Task: estimate the r2SCAN+U+rVV10 result for nickel hexafluorosilicate (NiSiF6) [No. 148] (remark: the magnetic order is undecided).
Answer: net magnetic moment μ 0.2 μ_B/atom